{"compound": "bare W(110)", "system": "reaction Ru(EtCp)2 → C14H17Ru* + H* (by C-H scission; Ru(EtCp)2 = bis(ethylcyclopentadienyl)ruthenium) at a full inhibitor layer of trimethoxy(propyl)silane (bound by Si(nPr)(OMe)3 → SiC5H13O2* + CH2O* + ½ H2; 2.0 per nm²), 1.48 nm² cell", "method": "r²SCAN+rVV10", "remark": "the inhibitors move aside, over an unknown barrier", "interatomic distance between the reacting carbon and hydrogen atoms at the transition state [Å]": 1.47, "interatomic distance between the reacting hydrogen and tungsten atoms at the transition state [Å]": 1.85, "interatomic distance between the reacting carbon and tungsten atoms at the transition state [Å]": 2.46}
{"compound": "clean Co(0001) surface", "system": "reaction Ru(tmm)(CO)3 → C7H5O3Ru* + H* (by C-H scission; Ru(tmm)(CO)3 = tricarbonyl(trimethylenemethane)ruthenium) at a full inhibitor layer of 3-hexyne (bound by hexyne → C6H9* + ½ H2; 3.4 per nm²), surface cell area 1.47 nm²", "method": "r²SCAN+rVV10", "interatomic distance between the reacting carbon and hydrogen atoms at the transition state [Å]": 1.62, "interatomic distance between the reacting hydrogen and cobalt atoms at the transition state [Å]": 1.58, "interatomic distance between the reacting carbon and cobalt atoms at the transition state [Å]": 1.98}
{"compound": "clean Ru(0001) surface", "system": "reaction Ru(EtCp)2 → C14H17Ru* + H* (by C-H scission; Ru(EtCp)2 = bis(ethylcyclopentadienyl)ruthenium) at a full inhibitor layer of ethanol (bound by EtOH → C2H5O* + ½ H2; 5.7 per nm²), less one molecule per cell,, surface cell area 1.57 nm²", "method": "r²SCAN+rVV10", "remark": "an unconfirmed saddle; the inhibitors move aside, over an unknown barrier", "interatomic distance between the reacting carbon and hydrogen atoms at the transition state [Å]": 1.52, "interatomic distance between the reacting hydrogen and ruthenium atoms at the transition state [Å]": 1.71, "interatomic distance between the reacting carbon and ruthenium atoms at the transition state [Å]": 2.13}
{"compound": "clean Mo(110) surface", "system": "reaction MoCp2H2 → C10H11Mo* + H* (by C-H scission; MoCp2H2 = bis(cyclopentadienyl)dihydridomolybdenum) at a full inhibitor layer of acetylacetone (enol) (bound by Hacac → C5H7O2* + ½ H2; 3.3 per nm²), less one molecule per cell,, surface cell area 1.54 nm²", "method": "r²SCAN+rVV10", "interatomic distance between the reacting carbon and hydrogen atoms at the transition state [Å]": 1.35, "interatomic distance between the reacting hydrogen and molybdenum atoms at the transition state [Å]": 2.43, "interatomic distance between the reacting carbon and molybdenum atoms at the transition state [Å]": 2.22}